We ran scalar-relativistic r2SCAN on a free pair of neutral calcium and tungsten atoms (energetically most favorable electronic state identified) and found that its HOMO energy at 0.3 Å is -5.90 eV, its HOMO energy at 0.35 Å is -6.66 eV, its HOMO energy at 0.4 Å is -6.40 eV, its HOMO energy at 0.45 Å is -6.34 eV, its HOMO energy at 0.5 Å is -6.38 eV and its HOMO energy at 0.6 Å is -6.48 eV.
When a free pair of neutral phosphorus and rhodium atoms (energetically most favorable electronic state identified) is calculated with scalar-relativistic r2SCAN, the HOMO energy at 1.8 Å is -4.71 eV and the HOMO energy at 2 Å is -4.68 eV.
When a free pair of neutral neon and yttrium atoms (energetically most favorable electronic state identified) is calculated with scalar-relativistic r2SCAN, the HOMO energy at 1.8 Å is -2.99 eV, the HOMO energy at 2 Å is -3.10 eV, the HOMO energy at 2.2 Å is -2.85 eV, the HOMO energy at 2.4 Å is -2.97 eV, the HOMO energy at 2.6 Å is -3.06 eV and the HOMO energy at 2.8 Å is -3.11 eV.
When a free pair of neutral carbon and osmium atoms (energetically most favorable electronic state identified) is calculated with scalar-relativistic r2SCAN, the HOMO energy at 1.1 Å is -4.84 eV, the HOMO energy at 1.2 Å is -5.16 eV, the HOMO energy at 1.3 Å is -5.25 eV, the HOMO energy at 1.4 Å is -5.21 eV and the HOMO energy at 1.5 Å is -5.17 eV.
When a free pair of neutral nitrogen and zinc atoms (energetically most favorable electronic state identified) is calculated with scalar-relativistic r2SCAN, the HOMO energy at 0.4 Å is -7.05 eV, the HOMO energy at 0.45 Å is -6.71 eV, the HOMO energy at 0.5 Å is -6.73 eV, the HOMO energy at 0.6 Å is -6.84 eV, the HOMO energy at 0.7 Å is -6.43 eV and the HOMO energy at 0.8 Å is -6.43 eV.
When a free pair of neutral niobium and barium atoms (energetically most favorable electronic state identified) is calculated with scalar-relativistic r2SCAN, the HOMO energy at 0.35 Å is -3.67 eV, the HOMO energy at 0.4 Å is -4.42 eV, the HOMO energy at 0.45 Å is -3.66 eV, the HOMO energy at 0.5 Å is -4.12 eV, the HOMO energy at 0.6 Å is -2.67 eV and the HOMO energy at 0.7 Å is -3.64 eV.
We ran scalar-relativistic r2SCAN on a free pair of neutral sulfur and niobium atoms (energetically most favorable electronic state identified) and found that its HOMO energy at 1.8 Å is -3.95 eV and its HOMO energy at 2 Å is -4.32 eV.
When a free pair of neutral cesium and tantalum atoms (energetically most favorable electronic state identified) is calculated with scalar-relativistic r2SCAN, the HOMO energy at 1.5 Å is -3.98 eV, the HOMO energy at 1.6 Å is -3.91 eV, the HOMO energy at 1.8 Å is -3.29 eV, the HOMO energy at 2 Å is -3.02 eV, the HOMO energy at 2.2 Å is -2.67 eV and the HOMO energy at 2.4 Å is -2.69 eV.
When an isolated pair of neutral Na and Fe atoms (lowest electronic state found) is calculated with scalar-relativistic r2SCAN, the HOMO energy at 0.45 Å is -5.78 eV, the HOMO energy at 0.5 Å is -6.05 eV, the HOMO energy at 0.6 Å is -6.08 eV, the HOMO energy at 0.7 Å is -5.53 eV, the HOMO energy at 0.8 Å is -4.39 eV and the HOMO energy at 0.9 Å is -3.43 eV.
We ran scalar-relativistic r2SCAN on a system of two uncharged Ca atoms in free space (energetically most favorable electronic state identified) and found that its HOMO energy at 1.8 Å is -2.22 eV, its HOMO energy at 2 Å is -2.69 eV, its HOMO energy at 2.2 Å is -2.89 eV, its HOMO energy at 2.4 Å is -2.83 eV, its HOMO energy at 2.6 Å is -2.69 eV and its HOMO energy at 2.8 Å is -3.10 eV.
When a free pair of neutral lithium and hafnium atoms (energetically most favorable electronic state identified) is calculated with scalar-relativistic r2SCAN, the HOMO energy at 0.4 Å is -4.91 eV, the HOMO energy at 0.45 Å is -4.67 eV, the HOMO energy at 0.5 Å is -4.53 eV, the HOMO energy at 0.6 Å is -4.28 eV, the HOMO energy at 0.7 Å is -4.11 eV and the HOMO energy at 0.8 Å is -4.02 eV.
When an isolated pair of neutral Rb and I atoms (lowest electronic state found) is calculated with scalar-relativistic r2SCAN, the HOMO energy at 0.3 Å is -4.01 eV, the HOMO energy at 0.35 Å is -3.62 eV, the HOMO energy at 0.4 Å is -2.84 eV, the HOMO energy at 0.45 Å is -3.45 eV, the HOMO energy at 0.5 Å is -4.51 eV and the HOMO energy at 0.6 Å is -4.39 eV.